Relaxed structures from a DFT study of Rh(EtCp)(CO)2 adsorbed on Rh(111) precovered with 1.3 (EtCp) per nm²

They can include metastable forms and reference structures, such as a clean host or a free molecule. Learned potentials proposed many of the starting structures, and made any amorphous part.

A slab (C23H27O2Rh101), relaxed in rev-vdW-DF2 with the first 50 atoms held:
153
Lattice="13.4753 0 0 -6.7377 11.67 0 0 0 25" pbc="T T F"
Rh 0 1.556 6
Rh 2.695 1.556 6
Rh 5.39 1.556 6
Rh 8.085 1.556 6
Rh 10.78 1.556 6
Rh -1.347 3.89 6
Rh 1.348 3.89 6
Rh 4.043 3.89 6
Rh 6.738 3.89 6
Rh 9.433 3.89 6
Rh -2.695 6.224 6
Rh 0 6.224 6
Rh 2.695 6.224 6
Rh 5.39 6.224 6
Rh 8.085 6.224 6
Rh -4.043 8.558 6
Rh -1.347 8.558 6
Rh 1.348 8.558 6
Rh 4.043 8.558 6
Rh 6.738 8.558 6
Rh -5.39 10.892 6
Rh -2.695 10.892 6
Rh 0 10.892 6
Rh 2.695 10.892 6
Rh 5.39 10.892 6
Rh 1.348 0.778 8.2
Rh 4.043 0.778 8.2
Rh 6.738 0.778 8.2
Rh 9.433 0.778 8.2
Rh 12.128 0.778 8.2
Rh 0 3.112 8.2
Rh 2.695 3.112 8.2
Rh 5.39 3.112 8.2
Rh 8.085 3.112 8.2
Rh 10.78 3.112 8.2
Rh -1.347 5.446 8.2
Rh 1.348 5.446 8.2
Rh 4.043 5.446 8.2
Rh 6.738 5.446 8.2
Rh 9.433 5.446 8.2
Rh -2.695 7.78 8.2
Rh 0 7.78 8.2
Rh 2.695 7.78 8.2
Rh 5.39 7.78 8.2
Rh 8.085 7.78 8.2
Rh -4.043 10.114 8.2
Rh -1.347 10.114 8.2
Rh 1.348 10.114 8.2
Rh 4.043 10.114 8.2
Rh 6.738 10.114 8.2
Rh -1.347 2.338 10.35
Rh 1.354 2.337 10.35
Rh 4.044 7.004 10.349
Rh 5.383 0.002 10.379
Rh 8.076 0.008 10.367
Rh 4.062 2.322 10.378
Rh 6.735 2.332 10.376
Rh 9.417 2.329 10.37
Rh -0.003 4.683 10.355
Rh 2.705 4.672 10.352
Rh 5.404 4.667 10.365
Rh 8.077 4.674 10.365
Rh 10.769 4.679 10.357
Rh -4.044 7.019 10.372
Rh -1.349 7.015 10.367
Rh 1.338 7.011 10.36
Rh 6.74 7.026 10.379
Rh -5.384 9.337 10.382
Rh -2.678 9.325 10.421
Rh -0.003 9.345 10.378
Rh 2.677 9.333 10.383
Rh 5.401 9.333 10.366
Rh -6.72 11.661 10.366
Rh -4.044 11.66 10.372
Rh 4.045 11.665 10.357
Rh -0.005 1.589 12.514
Rh 2.674 1.58 12.519
Rh 10.799 1.568 12.516
Rh -1.344 3.899 12.522
Rh 1.336 3.903 12.509
Rh 4.014 3.912 12.51
Rh 9.459 3.905 12.508
Rh -2.708 6.222 12.53
Rh -0.001 6.197 12.518
Rh 2.702 6.219 12.52
Rh 5.371 6.223 12.518
Rh 8.076 6.205 12.511
Rh 4.049 8.549 12.506
Rh -2.696 10.926 12.516
Rh -0.006 10.902 12.507
Rh 2.726 10.92 12.509
Rh 5.369 10.918 12.504
Rh 6.735 3.907 12.612
Rh -4.072 8.536 12.632
Rh 5.367 1.577 12.745
Rh 8.104 1.56 12.674
Rh 1.401 8.584 12.7
Rh 6.706 8.554 12.733
Rh -5.394 10.923 12.666
Rh -1.373 8.563 12.787
C 6.786 3.307 14.638
C 1.585 8.963 14.569
C 7.513 1.049 14.716
C 7.964 2.412 14.675
C -4.663 8.841 14.655
C -1.259 8.924 14.683
C 6.543 9.518 14.722
C -4.721 10.314 14.673
C -6.096 10.733 14.695
C 6.037 1.062 14.761
C 5.59 2.431 14.776
Rh 0.173 7.466 14.844
C 7.406 8.363 14.778
H 2.819 1.592 14.855
H 5.138 6.548 14.859
H 8.941 2.739 15.034
H 3.97 3.839 14.95
H -1.668 4.198 15.03
H -3.884 10.912 15.032
H 0.286 0.021 15.081
H 8.101 0.214 15.1
H 1.038 4.489 15.124
H 7.641 6.257 15.084
H 5.517 9.534 15.098
H 5.475 0.222 15.171
H 6.811 4.242 15.209
H -3.191 6.172 15.155
H -3.889 8.341 15.245
O 2.17 9.615 15.375
C 4.379 2.965 15.506
O -1.719 9.622 15.535
C 7.127 7.11 15.572
C 0.747 5.351 15.727
C 3.264 1.974 15.799
C 5.662 6.773 15.813
H 9.529 4.763 15.927
C -1.773 4.757 15.984
C -3.115 5.477 16.012
H 2.687 6.437 16.029
C -0.585 5.646 16.158
C 1.614 6.375 16.206
H 5.125 7.608 16.291
H 3.626 1.11 16.377
H 2.455 2.455 16.368
H 4.752 3.382 16.463
H 5.564 5.891 16.463
H 7.633 7.24 16.55
H -1.74 3.99 16.783
H -3.26 6.051 16.941
C -0.518 6.861 16.932
C 0.829 7.298 16.985
H -1.362 7.366 17.396
H 1.2 8.19 17.482

A slab (C23H27O2Rh101), relaxed in rev-vdW-DF2 with the first 50 atoms held:
153
Lattice="13.4753 0 0 -6.7377 11.67 0 0 0 25" pbc="T T F"
Rh 0 1.556 6
Rh 2.695 1.556 6
Rh 5.39 1.556 6
Rh 8.085 1.556 6
Rh 10.78 1.556 6
Rh -1.347 3.89 6
Rh 1.348 3.89 6
Rh 4.043 3.89 6
Rh 6.738 3.89 6
Rh 9.433 3.89 6
Rh -2.695 6.224 6
Rh 0 6.224 6
Rh 2.695 6.224 6
Rh 5.39 6.224 6
Rh 8.085 6.224 6
Rh -4.043 8.558 6
Rh -1.347 8.558 6
Rh 1.348 8.558 6
Rh 4.043 8.558 6
Rh 6.738 8.558 6
Rh -5.39 10.892 6
Rh -2.695 10.892 6
Rh 0 10.892 6
Rh 2.695 10.892 6
Rh 5.39 10.892 6
Rh 1.348 0.778 8.2
Rh 4.043 0.778 8.2
Rh 6.738 0.778 8.2
Rh 9.433 0.778 8.2
Rh 12.128 0.778 8.2
Rh 0 3.112 8.2
Rh 2.695 3.112 8.2
Rh 5.39 3.112 8.2
Rh 8.085 3.112 8.2
Rh 10.78 3.112 8.2
Rh -1.347 5.446 8.2
Rh 1.348 5.446 8.2
Rh 4.043 5.446 8.2
Rh 6.738 5.446 8.2
Rh 9.433 5.446 8.2
Rh -2.695 7.78 8.2
Rh 0 7.78 8.2
Rh 2.695 7.78 8.2
Rh 5.39 7.78 8.2
Rh 8.085 7.78 8.2
Rh -4.043 10.114 8.2
Rh -1.347 10.114 8.2
Rh 1.348 10.114 8.2
Rh 4.043 10.114 8.2
Rh 6.738 10.114 8.2
Rh 6.738 7.011 10.35
Rh 0.003 0.002 10.375
Rh 5.389 0.009 10.376
Rh 8.084 0.011 10.375
Rh -1.334 2.331 10.368
Rh 1.338 2.331 10.372
Rh 4.051 2.317 10.383
Rh 6.738 2.332 10.374
Rh 9.429 2.322 10.378
Rh -0.001 4.679 10.354
Rh 2.7 4.669 10.355
Rh 5.398 4.66 10.363
Rh 8.079 4.661 10.362
Rh 10.773 4.668 10.355
Rh -4.043 7.007 10.351
Rh -1.343 7.013 10.363
Rh 1.342 7.012 10.364
Rh 4.044 7.006 10.357
Rh -2.672 9.334 10.389
Rh 0 9.348 10.376
Rh 2.676 9.334 10.389
Rh 5.389 9.35 10.368
Rh -5.384 9.359 10.379
Rh -4.05 11.666 10.373
Rh 4.047 11.668 10.363
Rh 2.7 1.573 12.505
Rh 10.777 1.58 12.507
Rh -1.341 3.916 12.511
Rh 1.339 3.921 12.508
Rh 4.015 3.918 12.509
Rh 9.459 3.917 12.511
Rh -2.716 6.224 12.523
Rh -0.002 6.209 12.523
Rh 2.711 6.225 12.527
Rh 5.392 6.231 12.521
Rh 8.083 6.228 12.52
Rh -4.051 8.547 12.517
Rh 6.733 8.525 12.508
Rh 4.056 8.55 12.526
Rh -2.712 10.905 12.516
Rh -0.006 10.904 12.507
Rh 2.721 10.91 12.514
Rh 6.733 3.916 12.603
Rh 5.386 10.885 12.605
Rh -0.003 1.583 12.703
Rh 5.376 1.574 12.73
Rh 8.107 1.57 12.685
Rh -1.391 8.573 12.748
Rh 1.388 8.58 12.728
Rh -5.395 10.88 12.72
C 6.747 3.341 14.64
C -1.442 8.961 14.639
C 1.463 8.999 14.602
C 5.884 11.171 14.644
C 1.456 0.025 14.747
C 12.775 0.97 14.696
C 7.538 1.104 14.728
C 0.701 1.295 14.735
C 7.947 2.481 14.685
C 7.255 10.603 14.746
C 6.062 1.075 14.751
C 5.576 2.432 14.751
Rh 0.02 7.526 14.849
H 8.914 2.845 15.039
H 3.927 3.803 14.963
H 0.23 4.455 15.05
H 6.888 8.488 14.963
H 8.143 0.287 15.124
H 11.983 1.627 15.061
H 1.111 2.219 15.147
H 5.506 0.231 15.164
H 6.743 4.296 15.181
H -2.437 4.749 15.152
H -4.908 8.986 15.248
H 5.055 10.692 15.18
H -4.271 11.61 15.157
H 3.528 2.108 15.284
H -3.489 7.017 15.293
C 4.308 2.871 15.437
C 7.519 9.281 15.42
O -2.002 9.635 15.447
O 2.02 9.671 15.411
C 0.188 5.342 15.682
H 2.342 5.956 15.845
C -2.381 5.329 16.095
H 8.974 5.8 16.093
C 1.298 6.132 16.101
C -3.536 6.326 16.15
C -1.012 5.925 16.204
C 4.519 3.114 16.939
H -2.487 4.593 16.916
C 0.794 7.191 16.938
C 7.234 9.347 16.928
C -0.615 7.071 16.989
H 5.261 3.906 17.116
H -3.527 6.92 17.076
H 6.184 9.605 17.127
H 4.875 2.198 17.436
H 3.576 3.419 17.416
H 1.39 7.969 17.407
H 7.441 8.374 17.399
H -5.605 10.104 17.411
H -1.29 7.745 17.512

A slab (C23H27O2Rh101), relaxed in rev-vdW-DF2 with the first 50 atoms held:
153
Lattice="13.4753 0 0 -6.7377 11.67 0 0 0 25" pbc="T T F"
Rh 0 1.556 6
Rh 2.695 1.556 6
Rh 5.39 1.556 6
Rh 8.085 1.556 6
Rh 10.78 1.556 6
Rh -1.347 3.89 6
Rh 1.348 3.89 6
Rh 4.043 3.89 6
Rh 6.738 3.89 6
Rh 9.433 3.89 6
Rh -2.695 6.224 6
Rh 0 6.224 6
Rh 2.695 6.224 6
Rh 5.39 6.224 6
Rh 8.085 6.224 6
Rh -4.043 8.558 6
Rh -1.347 8.558 6
Rh 1.348 8.558 6
Rh 4.043 8.558 6
Rh 6.738 8.558 6
Rh -5.39 10.892 6
Rh -2.695 10.892 6
Rh 0 10.892 6
Rh 2.695 10.892 6
Rh 5.39 10.892 6
Rh 1.348 0.778 8.2
Rh 4.043 0.778 8.2
Rh 6.738 0.778 8.2
Rh 9.433 0.778 8.2
Rh 12.128 0.778 8.2
Rh 0 3.112 8.2
Rh 2.695 3.112 8.2
Rh 5.39 3.112 8.2
Rh 8.085 3.112 8.2
Rh 10.78 3.112 8.2
Rh -1.347 5.446 8.2
Rh 1.348 5.446 8.2
Rh 4.043 5.446 8.2
Rh 6.738 5.446 8.2
Rh 9.433 5.446 8.2
Rh -2.695 7.78 8.2
Rh 0 7.78 8.2
Rh 2.695 7.78 8.2
Rh 5.39 7.78 8.2
Rh 8.085 7.78 8.2
Rh -4.043 10.114 8.2
Rh -1.347 10.114 8.2
Rh 1.348 10.114 8.2
Rh 4.043 10.114 8.2
Rh 6.738 10.114 8.2
Rh 2.694 0.006 10.346
Rh -1.341 7.005 10.346
Rh -2.693 9.344 10.345
Rh -0.006 0.022 10.382
Rh 5.396 0.009 10.363
Rh 8.087 0.008 10.369
Rh 10.78 0.012 10.37
Rh -1.349 2.334 10.381
Rh 1.339 2.335 10.373
Rh 4.061 2.336 10.396
Rh 6.739 2.336 10.373
Rh 9.425 2.322 10.402
Rh -2.686 4.656 10.372
Rh -0.009 4.662 10.364
Rh 2.688 4.675 10.377
Rh 5.387 4.677 10.367
Rh 8.087 4.658 10.351
Rh 1.36 6.996 10.37
Rh 4.041 7.004 10.377
Rh 6.716 6.993 10.376
Rh 9.43 6.998 10.351
Rh 0.012 9.347 10.364
Rh 2.707 9.344 10.368
Rh 5.38 9.34 10.371
Rh 8.074 9.338 10.354
Rh 2.68 1.54 12.514
Rh 1.349 3.9 12.502
Rh 4.032 3.888 12.507
Rh 6.738 3.927 12.506
Rh 9.431 3.94 12.505
Rh -0.019 6.248 12.513
Rh 8.102 6.237 12.516
Rh -2.689 6.261 12.52
Rh -4.036 8.561 12.519
Rh -1.355 8.566 12.512
Rh 1.322 8.579 12.503
Rh 6.768 8.573 12.51
Rh -5.374 10.885 12.521
Rh -2.716 10.873 12.523
Rh -0.007 10.873 12.521
Rh 2.701 10.895 12.534
Rh 5.39 10.873 12.516
Rh 10.793 1.55 12.615
Rh 4.048 8.576 12.629
Rh 0.011 1.54 12.74
Rh 5.334 1.558 12.732
Rh 8.114 1.6 12.725
Rh -1.347 3.923 12.684
Rh 2.669 6.232 12.687
Rh 5.405 6.235 12.727
C 5.125 1.804 14.627
C 11.313 1.879 14.645
C 7.955 2.197 14.572
C 4.048 7.943 14.649
C 0.145 2.405 14.75
C 11.462 3.349 14.684
C -0.613 3.672 14.715
C 3.249 5.706 14.712
C 4.724 5.672 14.74
C 2.841 7.086 14.688
Rh 6.781 0.557 14.829
C 12.682 1.311 14.775
H 7.901 5.987 14.811
C 5.217 7.024 14.769
H 6.918 8.334 14.946
H -5.34 11.106 14.889
H 10.667 4.002 15.049
H -0.059 9.138 15.008
H 5.612 10.863 14.956
H 1.162 2.349 15.145
H -0.205 4.607 15.104
H 5.266 4.812 15.135
H 2.651 4.882 15.106
H 1.882 7.445 15.065
H -2.836 10.634 15.097
H 10.502 1.412 15.217
H 4.062 8.872 15.235
O 8.342 3.021 15.342
C 12.862 0.008 15.516
O 4.453 2.318 15.463
C 6.459 7.482 15.497
C 0.049 10.028 15.629
H 2.268 10.367 15.637
H -2.311 8.293 15.727
C 7.509 6.413 15.761
C -5.918 11.273 15.822
C 1.277 10.671 15.968
C -2.483 10.431 16.132
C -1.025 10.762 16.23
H 7.105 5.57 16.341
H 8.367 6.828 16.306
H 1.347 0.378 16.399
H -3.872 8.787 16.402
H -5.891 10.337 16.399
H 12.299 0.107 16.467
H 6.119 7.909 16.463
C -2.789 8.966 16.457
C 7.711 0.108 16.836
H -3.05 11.107 16.79
C 6.304 0.159 17.003
H 8.432 0.8 17.265
H -2.44 8.694 17.465
H 5.75 0.895 17.581

A slab (C23H27O2Rh101), relaxed in rev-vdW-DF2 with the first 50 atoms held:
153
Lattice="13.4753 0 0 -6.7377 11.67 0 0 0 25" pbc="T T F"
Rh 0 1.556 6
Rh 2.695 1.556 6
Rh 5.39 1.556 6
Rh 8.085 1.556 6
Rh 10.78 1.556 6
Rh -1.347 3.89 6
Rh 1.348 3.89 6
Rh 4.043 3.89 6
Rh 6.738 3.89 6
Rh 9.433 3.89 6
Rh -2.695 6.224 6
Rh 0 6.224 6
Rh 2.695 6.224 6
Rh 5.39 6.224 6
Rh 8.085 6.224 6
Rh -4.043 8.558 6
Rh -1.347 8.558 6
Rh 1.348 8.558 6
Rh 4.043 8.558 6
Rh 6.738 8.558 6
Rh -5.39 10.892 6
Rh -2.695 10.892 6
Rh 0 10.892 6
Rh 2.695 10.892 6
Rh 5.39 10.892 6
Rh 1.348 0.778 8.2
Rh 4.043 0.778 8.2
Rh 6.738 0.778 8.2
Rh 9.433 0.778 8.2
Rh 12.128 0.778 8.2
Rh 0 3.112 8.2
Rh 2.695 3.112 8.2
Rh 5.39 3.112 8.2
Rh 8.085 3.112 8.2
Rh 10.78 3.112 8.2
Rh -1.347 5.446 8.2
Rh 1.348 5.446 8.2
Rh 4.043 5.446 8.2
Rh 6.738 5.446 8.2
Rh 9.433 5.446 8.2
Rh -2.695 7.78 8.2
Rh 0 7.78 8.2
Rh 2.695 7.78 8.2
Rh 5.39 7.78 8.2
Rh 8.085 7.78 8.2
Rh -4.043 10.114 8.2
Rh -1.347 10.114 8.2
Rh 1.348 10.114 8.2
Rh 4.043 10.114 8.2
Rh 6.738 10.114 8.2
Rh 2.694 0.006 10.346
Rh -1.341 7.005 10.346
Rh -2.693 9.344 10.345
Rh -0.006 0.022 10.382
Rh 5.396 0.009 10.363
Rh 8.087 0.008 10.369
Rh 10.78 0.012 10.37
Rh -1.349 2.334 10.381
Rh 1.339 2.335 10.373
Rh 4.061 2.336 10.396
Rh 6.738 2.336 10.373
Rh 9.425 2.323 10.402
Rh -2.686 4.656 10.372
Rh -0.009 4.662 10.364
Rh 2.688 4.675 10.377
Rh 5.387 4.677 10.367
Rh 8.087 4.658 10.351
Rh 1.36 6.997 10.371
Rh 4.041 7.004 10.377
Rh 6.716 6.994 10.375
Rh 9.43 6.998 10.352
Rh 0.012 9.347 10.364
Rh 2.707 9.344 10.368
Rh 5.38 9.34 10.371
Rh 8.074 9.338 10.354
Rh 2.68 1.54 12.514
Rh 1.349 3.9 12.502
Rh 4.031 3.888 12.507
Rh 6.738 3.927 12.506
Rh 9.431 3.94 12.505
Rh -0.019 6.248 12.513
Rh 8.102 6.237 12.516
Rh -2.689 6.261 12.52
Rh -4.036 8.561 12.519
Rh -1.355 8.566 12.513
Rh 1.322 8.58 12.503
Rh 6.768 8.573 12.51
Rh -5.374 10.885 12.522
Rh -2.717 10.873 12.523
Rh -0.007 10.873 12.521
Rh 2.701 10.896 12.534
Rh 5.39 10.873 12.516
Rh 10.792 1.551 12.614
Rh 4.048 8.576 12.629
Rh 0.011 1.541 12.741
Rh 5.334 1.559 12.732
Rh 8.114 1.6 12.725
Rh -1.347 3.923 12.684
Rh 2.669 6.232 12.687
Rh 5.405 6.235 12.726
C 5.125 1.805 14.627
C 11.31 1.881 14.645
C 7.954 2.197 14.572
C 4.048 7.943 14.649
C 11.461 3.351 14.684
C -0.614 3.672 14.715
C 3.251 5.706 14.712
C 4.726 5.673 14.741
C 2.842 7.085 14.688
Rh 6.781 0.557 14.829
C 12.678 1.312 14.775
C 0.143 2.404 14.75
H 7.901 5.988 14.81
C 5.218 7.026 14.769
H 6.918 8.338 14.942
H -5.346 11.104 14.892
H 10.667 4.004 15.049
H -0.082 9.14 15.011
H 5.607 10.864 14.955
H 1.16 2.348 15.146
H -0.205 4.607 15.104
H 5.269 4.814 15.135
H 2.654 4.881 15.106
H 1.883 7.444 15.066
H -2.842 10.642 15.105
H 10.499 1.415 15.216
H 4.061 8.872 15.235
O 8.34 3.022 15.342
C 12.857 0.008 15.516
O 4.454 2.32 15.463
C 6.46 7.486 15.494
C 0.036 10.029 15.63
H 2.258 10.35 15.628
C 7.511 6.418 15.759
H -2.336 8.307 15.771
C -5.925 11.272 15.825
C 1.27 10.662 15.963
C -2.49 10.452 16.143
C -1.03 10.772 16.235
H 7.111 5.577 16.345
H 8.372 6.837 16.299
H 1.34 0.377 16.402
H -3.892 8.823 16.442
H -5.9 10.336 16.402
H 12.292 0.107 16.466
H 6.121 7.915 16.46
C -2.807 8.995 16.491
C 7.717 0.103 16.831
H -3.051 11.143 16.791
C 6.312 0.165 17.006
H 8.446 0.788 17.257
H -2.458 8.735 17.503
H 5.766 0.905 17.585

A slab (C23H27O2Rh101), relaxed in rev-vdW-DF2 with the first 50 atoms held:
153
Lattice="13.4753 0 0 -6.7377 11.67 0 0 0 30" pbc="T T F"
Rh 0 1.556 6
Rh 2.695 1.556 6
Rh 5.39 1.556 6
Rh 8.085 1.556 6
Rh 10.78 1.556 6
Rh -1.347 3.89 6
Rh 1.348 3.89 6
Rh 4.043 3.89 6
Rh 6.738 3.89 6
Rh 9.433 3.89 6
Rh -2.695 6.224 6
Rh 0 6.224 6
Rh 2.695 6.224 6
Rh 5.39 6.224 6
Rh 8.085 6.224 6
Rh -4.043 8.558 6
Rh -1.347 8.558 6
Rh 1.348 8.558 6
Rh 4.043 8.558 6
Rh 6.738 8.558 6
Rh -5.39 10.892 6
Rh -2.695 10.892 6
Rh 0 10.892 6
Rh 2.695 10.892 6
Rh 5.39 10.892 6
Rh 1.348 0.778 8.2
Rh 4.043 0.778 8.2
Rh 6.738 0.778 8.2
Rh 9.433 0.778 8.2
Rh 12.128 0.778 8.2
Rh 0 3.112 8.2
Rh 2.695 3.112 8.2
Rh 5.39 3.112 8.2
Rh 8.085 3.112 8.2
Rh 10.78 3.112 8.2
Rh -1.347 5.446 8.2
Rh 1.348 5.446 8.2
Rh 4.043 5.446 8.2
Rh 6.738 5.446 8.2
Rh 9.433 5.446 8.2
Rh -2.695 7.78 8.2
Rh 0 7.78 8.2
Rh 2.695 7.78 8.2
Rh 5.39 7.78 8.2
Rh 8.085 7.78 8.2
Rh -4.043 10.114 8.2
Rh -1.347 10.114 8.2
Rh 1.348 10.114 8.2
Rh 4.043 10.114 8.2
Rh 6.738 10.114 8.2
Rh -0.001 -0.001 10.38
Rh 5.39 0.005 10.354
Rh 8.092 0.011 10.359
Rh -1.343 2.326 10.367
Rh 1.339 2.326 10.368
Rh 4.036 2.331 10.356
Rh 9.437 2.342 10.373
Rh 6.74 2.355 10.379
Rh -0.004 4.661 10.358
Rh 2.699 4.663 10.36
Rh 5.407 4.661 10.374
Rh 8.083 4.67 10.378
Rh 10.771 4.662 10.37
Rh -1.357 6.994 10.359
Rh 1.348 6.999 10.354
Rh 4.056 7 10.364
Rh 6.749 7.005 10.378
Rh 9.418 6.998 10.378
Rh -5.396 9.346 10.37
Rh -2.701 9.334 10.351
Rh -0.001 9.336 10.351
Rh 2.699 9.338 10.35
Rh 5.395 9.35 10.378
Rh -4.056 11.664 10.374
Rh 4.062 11.663 10.383
Rh 5.378 1.544 12.526
Rh 8.077 1.52 12.515
Rh 2.72 1.574 12.514
Rh 10.764 1.567 12.513
Rh -1.337 3.899 12.525
Rh 1.35 3.904 12.531
Rh 4.03 3.885 12.523
Rh -2.664 6.245 12.516
Rh 0.006 6.227 12.525
Rh 2.69 6.224 12.528
Rh 5.357 6.234 12.514
Rh 4.019 8.547 12.523
Rh 6.731 8.548 12.507
Rh -4.019 8.57 12.515
Rh -1.338 8.561 12.524
Rh 1.341 8.551 12.523
Rh -2.675 10.883 12.522
Rh -0.002 10.879 12.522
Rh 2.679 10.868 12.525
Rh -0.004 1.576 12.615
Rh 9.443 3.887 12.604
Rh 6.732 3.873 12.739
Rh 8.089 6.243 12.687
Rh -5.37 10.894 12.675
Rh 5.369 10.892 12.747
C 0.018 0.97 14.643
C 8.958 4.213 14.635
C 1.218 0.107 14.671
C 8.777 5.68 14.681
C 7.37 5.973 14.726
C -5.935 10.401 14.708
C 12.319 0.063 14.78
H 7.961 1.496 14.838
H 5.41 1.767 14.839
C 7.599 3.618 14.768
C 6.639 4.69 14.766
C 6.065 10.376 14.755
H 10.625 1.379 14.937
H 2.895 10.701 14.897
H 2.188 0.466 15.025
H 9.558 6.351 15.044
H 6.939 6.893 15.123
H -5.325 9.582 15.094
H 0.021 1.915 15.202
H 9.786 3.764 15.199
H 5.633 4.615 15.182
H 5.515 9.524 15.16
C 7.446 2.28 15.446
C 11.087 0.544 15.51
C 6.03 1.827 15.76
C 3.301 11.157 15.824
H 6.039 0.824 16.212
H 8.03 2.332 16.388
H 3.715 10.341 16.436
H 2.455 11.595 16.373
H 11.44 1.004 16.456
H 5.527 2.52 16.451
H -3.476 9.888 17.012
H 3.721 0.658 17.189
H -4.989 10.732 17.429
H 1.795 2.44 17.802
C -3.981 10.479 17.791
C 3.557 0.079 18.112
O 5.321 4.527 18.273
H -2.183 11.474 18.491
H -4.093 9.848 18.685
C 1.975 2.057 18.805
C 4.666 3.889 18.986
C 2.847 0.938 19.114
C 1.344 2.508 19.999
Rh 3.604 2.887 20.126
H 0.623 3.314 20.086
C 2.796 0.756 20.513
H 3.346 0.009 21.08
C 1.91 1.753 21.068
C 4.501 3.625 21.573
H 1.665 1.862 22.122
O 5.066 4.084 22.472

A slab (C23H27O2Rh101), relaxed in rev-vdW-DF2 with the first 50 atoms held:
153
Lattice="13.4753 0 0 -6.7377 11.67 0 0 0 30" pbc="T T F"
Rh 0 1.556 6
Rh 2.695 1.556 6
Rh 5.39 1.556 6
Rh 8.085 1.556 6
Rh 10.78 1.556 6
Rh -1.347 3.89 6
Rh 1.348 3.89 6
Rh 4.043 3.89 6
Rh 6.738 3.89 6
Rh 9.433 3.89 6
Rh -2.695 6.224 6
Rh 0 6.224 6
Rh 2.695 6.224 6
Rh 5.39 6.224 6
Rh 8.085 6.224 6
Rh -4.043 8.558 6
Rh -1.347 8.558 6
Rh 1.348 8.558 6
Rh 4.043 8.558 6
Rh 6.738 8.558 6
Rh -5.39 10.892 6
Rh -2.695 10.892 6
Rh 0 10.892 6
Rh 2.695 10.892 6
Rh 5.39 10.892 6
Rh 1.348 0.778 8.2
Rh 4.043 0.778 8.2
Rh 6.738 0.778 8.2
Rh 9.433 0.778 8.2
Rh 12.128 0.778 8.2
Rh 0 3.112 8.2
Rh 2.695 3.112 8.2
Rh 5.39 3.112 8.2
Rh 8.085 3.112 8.2
Rh 10.78 3.112 8.2
Rh -1.347 5.446 8.2
Rh 1.348 5.446 8.2
Rh 4.043 5.446 8.2
Rh 6.738 5.446 8.2
Rh 9.433 5.446 8.2
Rh -2.695 7.78 8.2
Rh 0 7.78 8.2
Rh 2.695 7.78 8.2
Rh 5.39 7.78 8.2
Rh 8.085 7.78 8.2
Rh -4.043 10.114 8.2
Rh -1.347 10.114 8.2
Rh 1.348 10.114 8.2
Rh 4.043 10.114 8.2
Rh 6.738 10.114 8.2
Rh 5.39 0.006 10.354
Rh 8.092 0.011 10.359
Rh -1.343 2.326 10.368
Rh 1.338 2.325 10.368
Rh 4.036 2.331 10.356
Rh 9.437 2.342 10.374
Rh 6.74 2.356 10.381
Rh -0.005 4.66 10.358
Rh 2.698 4.663 10.359
Rh 5.406 4.661 10.372
Rh 8.084 4.67 10.377
Rh 10.77 4.661 10.372
Rh -1.357 6.993 10.359
Rh 1.348 6.999 10.354
Rh 4.056 7 10.363
Rh 6.75 7.005 10.377
Rh 9.419 6.998 10.375
Rh -5.396 9.346 10.369
Rh -2.701 9.334 10.351
Rh -0.001 9.336 10.351
Rh 2.699 9.337 10.351
Rh 5.395 9.349 10.377
Rh -4.056 11.664 10.374
Rh 4.062 11.663 10.383
Rh 6.737 11.669 10.38
Rh 5.378 1.544 12.526
Rh 8.076 1.521 12.515
Rh 2.72 1.572 12.513
Rh 10.764 1.566 12.515
Rh -1.338 3.897 12.526
Rh 1.349 3.902 12.53
Rh 4.028 3.884 12.521
Rh -2.663 6.244 12.517
Rh 0.006 6.225 12.525
Rh 2.689 6.223 12.528
Rh 5.356 6.233 12.513
Rh 4.019 8.546 12.523
Rh 6.731 8.548 12.506
Rh -4.018 8.57 12.514
Rh -1.337 8.561 12.523
Rh 1.341 8.551 12.523
Rh -2.675 10.883 12.521
Rh -0.002 10.88 12.523
Rh 2.678 10.868 12.525
Rh -0.005 1.573 12.619
Rh 9.439 3.881 12.612
Rh 6.729 3.874 12.741
Rh 8.093 6.243 12.676
Rh -5.368 10.892 12.676
Rh 5.369 10.89 12.743
C 0.013 0.957 14.647
C 8.934 4.209 14.643
C 1.216 0.1 14.679
C 6.625 4.736 14.75
C 8.783 5.679 14.672
C 7.381 6.005 14.704
C -5.928 10.392 14.708
C 6.07 10.359 14.745
C 12.317 0.044 14.779
C 7.563 3.641 14.776
H 7.865 1.513 14.911
H 5.332 1.842 14.885
H 2.87 10.706 14.881
H 2.183 0.462 15.037
H 10.631 1.365 14.964
H 9.578 6.338 15.03
H 6.968 6.933 15.103
H 5.522 9.504 15.147
H -5.316 9.575 15.096
H 0.011 1.9 15.208
H 9.753 3.748 15.211
H 5.612 4.687 15.153
C 11.088 0.515 15.519
C 7.373 2.326 15.493
C 5.939 1.929 15.81
C 3.294 11.131 15.815
H 5.908 0.953 16.314
H 7.953 2.39 16.436
H 3.706 10.291 16.396
H 2.461 11.562 16.388
H 11.445 0.953 16.474
H 5.443 2.67 16.457
H 6.816 10.222 17.405
H 7.468 5.042 17.493
H 8.74 7.43 17.619
C 7.153 5.898 18.086
C 7.819 7.168 18.133
C 6.583 10.39 18.466
H 5.5 10.248 18.601
H 6.821 11.437 18.704
C 5.939 5.98 18.856
H 5.203 5.193 18.982
C 7.096 7.997 19.032
H -5.013 9.622 19.239
C 7.385 9.432 19.36
C 5.925 7.253 19.467
H 5.162 7.633 20.142
Rh 7.793 6.159 20.209
H 7.145 9.629 20.416
C 8.756 4.607 20.524
O 9.363 3.638 20.702
C 8.218 6.767 21.911
O 8.49 7.148 22.969
